Calculated properties

crystal	system	functional	remark	result
bare Rh(111) slab	N atom (bonded to H and 2 C, and to Rh of the surface) of intact adsorbed pyrrole, coverage 1.01 per nm²	RPBE ΔSCF on r2SCAN+rVV10 geometries	not checked against measurements	core-level N 1s binding-energy shift (relative to N bonded to H and 2 C in gaseous pyrrole, after adding the adsorbate-free surface's work function) -0.90 eV
Si(100)-(2×1), with one OH and one H on each dimer, and every OH on the same side of the row	C atom (in C2H4O; bonded to H, O and C, and to Si of the surface) of reacted MeCHO (inserted into a surface Si-Si bond), coverage 0.85 per nm²	r2SCAN ΔSCF on r2SCAN+rVV10 geometries	not checked against measurements; other products may be lower	core-level C 1s binding-energy shift (relative to C bonded to H, O and C in gaseous MeCHO) -3.85 eV; initial-state part of the C 1s shift (relative to C bonded to H, O and C in gaseous MeCHO) -0.83 eV; final-state (screening) part of the C 1s shift (relative to C bonded to H, O and C in gaseous MeCHO) -3.02 eV
hydroxylated m-ZrO2(-111) slab carrying 4.5 bridging OH per nm²	reaction O-H* + Mo(PhEt)2 → O-Mo(PhEt)(PhEt·H)* (Mo(PhEt)2 = bis(ethylbenzene)molybdenum), 1.33 nm² cell	r2SCAN+rVV10	this method missed its lab check on barriers; a lower path may exist	activation barrier from the adsorbed state 1.44 eV; apparent activation energy relative to the separated reactants 0.25 eV
MeCpH adsorbed on Ru(0001)	MeCpH: 1-methylcyclopentadiene	r2SCAN+rVV10//rev-vdW-DF2	the same calculation in rev-vdW-DF2 missed its lab check	binding energy to the surface (negative if bound) -2.78 eV; formation energy ΔEf with respect to gaseous CH4 and H2 4.53 eV
interstitial hydrogen in low-density amorphous InGaZnO4 (5.24 g/cm³)	charge +1, as a hydroxyl whose O is bonded to Ga at 1.96 Å, Zn at 2.04 Å, In at 2.52 Å, with the next O 2.06 Å from H	r2SCAN meta-GGA	a learned potential made the glass; this method's wavenumbers just missed their lab check	O-H stretching vibration wavenumber without anharmonic correction 3404 cm⁻¹; d(O–H) 0.984 Å; Bader atomic charge of H 0.62 e
bare Ir(111) slab	C atom (in C9H17N2Zr; bonded to H, 2 C and Zr; one of 5 alike) of reacted ZrCp(NMe2)3 (split into C9H17N2Zr (on Ir) and C2H6N (on Ir)), coverage 0.98 per nm²	r2SCAN+rVV10	other products may be lower	carbon–hydrogen bond length 1.08 Å; d(C–C) 1.41 Å; carbon–zirconium bond length 2.58 Å; height above the topmost non-hydrogen atom of the adsorbate-free surface 4.5 Å
the aqueous cleavage of the Si-N bond of SiF3-N(SiH3)2 (a cluster model of silicon nitride) by HF with H3O⁺	3 further explicit waters, etchant at 1 mol/L, its parts already together, associative path	ωB97M-V/C-PCM//B3LYP-D4	this method missed its lab check; ωB97M-V's Si-N barriers are far below those from measured etch rates	Gibbs free energy barrier at 25 °C (largest rise from the reactants or any preceding minimum) 63.2 kJ mol⁻¹; log10 of the per-bond transition state theory rate in s⁻¹ at 25 °C with 1 M preformed etchant complex 1.7
unsupported 8-cation-layer (111) slab cleaved from ferroelectric o-HfO2 (Pca21)	polar axis c, in-plane lattice relaxed, with areas as cut, bare	r2SCAN+rVV10	not checked against measurements	mean cation–anion bond length in cation layer 7 (numbered from the positively polarized face) 2.120 Å; mean cation–anion bond length in cation layer 8 (numbered from the positively polarized face) 2.102 Å